Calculated properties

DFT-r2SCAN gives Ir2CrAl (P4/mmm) a states at Fermi level with spin-orbit coupling of 0.33 per eV per atom and a cohesive energy with spin-orbit coupling of 5.57 eV/atom. DFT-HSE06 predicts that MnHfSnO₆ (P4₂nm) has a calculated band gap of 2.77 eV.